r²SCAN predicts that Ba2MgO6Te in P-3m1, #164 has a density of 6.28 g/cm³, an energy above competing phases of 9 meV/atom and a cohesive energy of 5.02 eV/atom. r²SCAN gives B3Li3O12Te2 in Ia-3d, #230 a density of 4.80 g/cm³, an energy above competing phases of 76 meV/atom and a cohesive energy of 4.96 eV/atom. r²SCAN gives Lu2Mg3O6 in Cmc21, #36 a density of 7.16 g/cm³, an energy above competing phases of 87 meV/atom and a cohesive energy of 6.09 eV/atom. r²SCAN gives PrEr3S6 in P21/m a density of 5.96 g/cm³ and an energy above competing phases of -12 meV/atom.